DFT results

Calculations on free carriers (electrons) in CdZn4Se4S (Imm2) with HSE06 + SOC yield a thermopower S with 1e+18 carriers/cm³ at 300 K of -246 uV/K, a thermopower S with 1e+19 carriers/cm³ at 300 K of -89 uV/K and a thermopower S with 1e+20 carriers/cm³ at 300 K of -23 uV/K.
With r²SCAN+rVV10, we obtain for PtTe2 (P-3m1) a linear thermal expansion coefficient αa at 300 K of 5.8 ppm/K, a thermal expansion coefficient along the b axis at 300 K of 5.8 ppm/K and a lattice thermal expansion coefficient (1/c)(dc/dT) at 300 K of 23.0 ppm/K. As measured, it has a linear thermal expansion coefficient of 27 10⁻⁶/K (Cd(OH)2 type, powder, along c, 293 to 864 K, high-temperature X-ray diffraction).